First-principles data

lithium permanganate in P21/c, spin-paired calculation by r2SCAN+rVV10 -> incompressibility 40 GPa
Mn3Ta in P3m1 by DFT (r2SCAN) -> incompressibility 107 GPa
Ga2VO4 in P4122 by r2SCAN+U -> incompressibility 202 GPa
InSb2Se3 in P-1 by r2SCAN+rVV10 -> incompressibility 34 GPa
epsilon-titanium(II) oxide by DFT (r2SCAN) -> incompressibility 234 GPa
Ca3PSb in Pm-3m by r2SCAN+rVV10 -> incompressibility 42 GPa
CaSb4Te7 in P-3m1 by DFT (r2SCAN) -> incompressibility 23 GPa
A15 IrV3 by DFT (r2SCAN) -> incompressibility 257 GPa
F6O2PSb in P-1 by r2SCAN+rVV10 -> incompressibility 16 GPa
Mg3MnTe4 in Pmn21 by DFT (r2SCAN) -> incompressibility 38 GPa
Co2Na4O5Rb2 in P42/mnm by r2SCAN+rVV10 -> incompressibility 50 GPa
Co8Hf3Nb in R3m by DFT (r2SCAN) -> incompressibility 190 GPa